Compound & Symmetry & Case & Functional & Calculated VBM–CBM gap [eV] \\
\hline
hexagonal intermetallic Ta₂IrAl₃ & P6₃/mmc & at 8 gigapascals & WC & 0.00 \\